{"formula": "hexagonal Co3NiCu3Zn", "sg": "P-6m2", "xc": "PW91", "net magnetic moment [μB per atom]": 0.61}
{"formula": "tetragonal HfCoPt6", "sg": "P4/mmm", "xc": "DFT-PBE", "net magnetic moment [μB per atom]": 0.00}
{"formula": "InGaTe2", "case": "sheet", "xc": "DFT-PBEsol", "remark": "doubtful", "hole mass (harmonic mean over directions) [m_e]": 0.236}
{"formula": "tetragonal SnPb2S3", "sg": "I4/mmm", "case": "+0.75% uniaxial strain along [001]", "xc": "SCAN", "remark": "doubtful: the gap is so narrow that the bands may be crossed or inverted", "calculated smallest direct gap [eV]": 0.144}